Calculated properties

Q: What does r²SCAN+rVV10 give for CuMgGe3N5 (P21, no. 4)?
A: The mass density is 5.52 g/cm3, the E_hull (compound itself excluded from the hull) is 60 meV per atom and the atomisation energy per atom is 4.57 eV/atom.

Q: What does r²SCAN+U give for NaMo4O12 (I-42m)?
A: The compression modulus is 72 GPa.

Q: What does r2SCAN meta-GGA give for CaGd2O4 (Fd-3m, no. 227)?
A: The stabilisation energy of spiral magnetic order with respect to the lowest-energy collinear order is 0.0 meV per magnetic atom, the deviation from collinearity of the nearest mutually rotated spins in the spin spiral is 0.00 degrees and the spin-spiral rotation angle per unit length is 0 ° per nm.

Task: estimate the r2SCAN meta-GGA result for MgRu2O5 (P-1, no. 2).
Answer: net magnetic moment μ 0.00 μB/atom